PET-OMAD-S (machine-learned potential) run on monoclinic Al₂Se₂Te₃ (space group Cm) finished: energy of mixing from Al2Se5 and Al2Te5 in the I4/m structure = 64.72 meV/atom